Computed values

Calculations on the reaction [C2H6N]* + MoO2Cl2 → Cl* + [C2H6N]MoO2Cl at a full inhibitor layer of (dimethylamino)trimethylsilane (bound by SiMe3(NMe2) + F* → C2H6N* + SiC3H9F; 2.5 per nm²), less one molecule per cell, on amorphous HfO₂ slab terminated by 6.7 F per nm² (1.19 nm² cell, gas at 10 Pa) with transition-state theory on optB88-vdW//r2SCAN+rVV10 (remark: not checked against measurements; one patch of a glass that a learned potential made; the slab has a lower form; with estimated vibrations) yield a log10 of the first-order rate constant for reaction of the adsorbed species, in s⁻¹, at 400 °C of -3.6.